First-principles data

formula, system, theory, remark, result
aqueous cleavage of the Si-O bond of Si(OSiH3)2F-OSiH3 (a cluster model of SiO2) by water (helped by acetic acid), "3 further explicit waters, etchant at 1 mol/L, associative path", ωB97M-V/C-PCM//B3LYP-D4, this method missed its lab check, "Gibbs energy of the reactant complex relative to the separated reactants (25 °C) 40.4 kJ/mol; Gibbs energy of the first transition state relative to the separated reactants (Si-O forms, 25 °C) 57.7 kJ/mol; Gibbs energy of the intermediate relative to the separated reactants (adduct, 25 °C) 49.8 kJ/mol; Gibbs energy of the second transition state relative to the separated reactants (Si-O breaks and 2 H transfers, 25 °C) 75.9 kJ/mol; Gibbs energy of the product complex relative to the separated reactants (25 °C) 42.3 kJ/mol"
amorphous Ga-Zn-O with Ga:Zn = 1:5, "O atom (bonded to 1 Ga and 3 Zn; 3.30 Å from the defect) at interstitial H (charge -1; as H on metal; nearest metals Zn at 1.6 Å, Ga at 2.6 Å, Zn at 2.7 Å, Zn at 3.0 Å and Ga at 3.0 Å)", HSE06 on r2SCAN geometries, such values missed their lab check; a learned potential made the glass; usually not the lowest form at this charge; includes a lasting rearrangement of the glass, quadrupole coupling C_Q of ¹⁷O 5.57 MHz